Calculated properties

(1 0 -1)-oriented monoclinic niobium phosphide Nb7P4 surface in #12 / r2SCAN / work function 4.17 eV
monoclinic Ag2SiS3 in #14 / r2SCAN / net moment 0.00 μB per atom